[r²SCAN] ordered Cr2FeAl0.5Ga0.5 [No. 59], -1% (010) biaxial strain: V/N = 11.2 Å3/atom
[PET-OMat-S (machine-learned potential)] Cr3Al4In4 [No. 8] (remark: not the ground state; doubtful: it relaxed to a cell whose proportions differ from the given one's by over 8%): V/N = 17.2 Å3/atom
[sX-LDA] BiInF6 [No. 148] (remark: doubtful: it relaxed to a cell whose proportions differ from the given one's by over 8%): V/N = 18.3 Å3/atom
[PET-MAD-S 1.6+D3(BJ) (machine-learned potential)] SrCuSBr [No. 129]: V/N = 22.7 Å3/atom